Q: What does DD-PBE0 on HSE06 geometries give for Sc on Hf's site next to Si on Hf's site in HfO2 (space group Pca21) (charge 0, spin 1/2, about C1 symmetry, nucleus: Hf with 7 O at 2.01 to 2.65 Å, 2.65 Å from the atom with the most spin, mean of 2 alike) (remark: a lower, rearranged state exists; the electron may be partly the host's own; the isotropic part lacks core polarization)?
A: The isotropic ¹⁷⁷Hf hyperfine coupling a is -5.88 MHz and the axial ¹⁷⁷Hf hyperfine coupling b (A∥ = a + 2b) is 0.17 MHz.